| Compound | Symmetry | System | Functional | Remark | Result |
|---|---|---|---|---|---|
| HfO2 | Pca21 | C on O's site next to Si on Hf's site, charge +1, spin 1/2, on the O site with 4 Hf at a mean 2.18 Å, about C1 symmetry, nucleus: C with 1 O at 1.43 Å, 1 Si at 1.85 Å and 2 Hf at 2.35 to 2.82 Å, part of the defect and with the most spin | DD-PBE0 on HSE06 geometries | the electron may be partly the host's own | ¹³C Fermi contact term a 88.1 MHz; dipolar part of the ¹³C hyperfine interaction, (A∥ − A_iso)/2 68.6 MHz; Voronoi atomic spin population ρ 0.719 electrons |
| the gas-phase oxidative addition Ru(cymene) + HF → RuH(cymene)F | - | cymene: p-cymene | r2SCAN-D4//ωB97X-D3(BJ) (ωB97X-V for some structures) | the same calculation in ωB97M-V missed its lab check on activation energies; one step's saddle wasn't found in DFT | H(TS) − ΣH(isolated starting reactants) at 298 K for step 2 of 2 on the singlet path -1.2 kJ/mol |
| added Pd atom in a-Ta75Si25 | - | atom relaxed after insertion at the largest voids, unweighted mean over sites | RPBE on r2SCAN geometries | the same calculation in r2SCAN missed its lab check; a learned potential made the glass; single hops understate the barrier to diffusion | lowest single-hop migration barrier 0.75 eV; solution energy at the saddle point of the lowest-barrier hop, relative to bulk Pd 1.32 eV |
| Ta3N5 | No. 63 | fluorine interstitial defect | r²SCAN | the guest may have taken a host atom's site | Bader charge of the F atom in charge state +5 -0.79 e |
| wurtzite AlN | P63mc | Tc on Al's site, charge -2, spin 2, about Cs symmetry, nucleus: Tc with 4 N at 2.13 to 2.28 Å, part of the defect and with the most spin | DD-PBE0 on HSE06 geometries | not checked against measurements | quadrupole coupling constant CQ of ⁹⁹Tc 34.0 MHz |
| Si(001)/SiO2/HfO2 structure with lanthanum incorporated in the gate dielectric | - | O atom (bonded to 1 B at 1.35 Å and 1 Si at 1.67 Å with an angle of 136°; bonded to the added B; 0.3 Å into the Si from the Si/SiO2 interface at the channel's lower face) at a Si dangling bond (backed by two Si and one O) with B in place of the Si (charge 0; 1.0 Å into the Si from the Si/SiO2 interface at the channel's lower face) in a stack | HSE06 ΔSCF | atoms' shifts narrowly missed their lab check; one small model of the interface; includes this model's interface dipole | O 1s XPS chemical shift from the mean line inside the amorphous SiO2 on the top face of the channel in the defect-free stack -0.79 eV |
| pristine (001) facet of C54-type TiSi2 | - | surface Si atom (bonded to 2 Si and 4 Ti, and to Se of the adsorbate; level with the adsorbate-free surface's top heavy atom) beside reacted H2Se (split into HSe (on Si and Ti) and H (on Si and Ti)), adsorbate coverage of 0.64 per nm² | RPBE ΔSCF on r2SCAN+rVV10 geometries | its lab check passed, but had no case like this; the thin slab distorts; the surface is metastable, as it has a lower form; other products may be lower | Si 2p3/2 core-level binding energy (CLBE, Fermi-level reference, aligned to one measured peak) 99.63 eV; XPS chemical shift of Si 2p3/2 from the substrate component 0.55 eV |
| amorphous SiO2 surface at a coverage of 4.1 F atoms per nm² | - | C atom (bonded to 2 H, N and C) of intact adsorbed BuNH2, adsorbate coverage of 0.69 per nm² | r2SCAN ΔSCF on r2SCAN+rVV10 geometries | its lab check passed, but had no case like this; one small patch, and a learned potential made the glass; the surface is metastable, as it has a lower form | C 1s core-level binding energy (CLBE, from the surface's pre-adsorption vacuum level, aligned to one measured peak) 292.59 eV |